Computed values

[r2SCAN+rVV10] CsKHgS2 (space group Cmme, #67): 5p-projected electron count per Cs site in the occupied bands = 6.0, occupied Cs 5p band center relative to the valence band maximum = -7.81 eV, 3p-projected electron count per K site in the occupied bands = 6.0, occupied K 3p band center relative to the valence band maximum = -13.11 eV, 5d-projected electron count per Hg site in the occupied bands = 9.9, occupied Hg 5d band center relative to the valence band maximum = -6.52 eV
[r2SCAN] La2Pd3PtSn2 (space group P3m1, #156): ρλ product along the least favorable axis = 20.1 ×10⁻¹⁶ Ω m²
[r2SCAN] Ag3Al (space group Imm2, #44): Fermi-level DOS projected onto Ag 4d orbitals (per eV per Ag atom) = 0.047, Fermi-level DOS projected onto Al 3p orbitals (per eV per Al atom) = 0.43
[r2SCAN] Sc6Ag2CO (space group Fm-3m, #225): nearest-neighbour Sc–C distance = 2.21 angstrom, nearest-neighbour Sc–O distance = 2.24 angstrom, nearest-neighbour Sc–Ag distance = 3.15 angstrom
[r2SCAN] Ti3AlC (space group Cmcm, #63): interband imaginary permittivity ε″ at 0.5 eV = 35, interband imaginary permittivity ε″ at 0.75 eV = 19, interband imaginary permittivity ε″ at 1 eV = 14, interband imaginary permittivity ε″ at 1.25 eV = 19, interband imaginary permittivity ε″ at 1.5 eV = 22, interband imaginary permittivity ε″ at 2 eV = 19
[r2SCAN] ScPd6Cu (space group P4/mmm, #123): plasma frequency = 4.50 eV, rms band velocity at the Fermi level = 3.69 ×10⁵ m/s, product of electrical resistivity ρ and carrier mean free path λ = 10.9 ×10⁻¹⁶ Ω m², minimum plasma frequency = 4.10 eV, maximum Drude plasma frequency = 4.69 eV, figure of merit ρλ along the optimal transport axis = 10.4 ×10⁻¹⁶ Ω m²
[r2SCAN] HgPuO4 (space group P21/c, #14): CBM effective mass = 3.20 m0
[r2SCAN+rVV10] Fr4KBr5 (space group I4/m, #87): VB1–VB2 splitting = 0.00 eV